| Crystal | Symmetry | Theory | Volume [Å³ per atom] |
|---|---|---|---|
| Au3Ag2In2Sb3 | C2/m | DFT (PBEsol) | 23 |
| BaCuO₄Pb | I4mm | DFT (PBEsol) | 14 |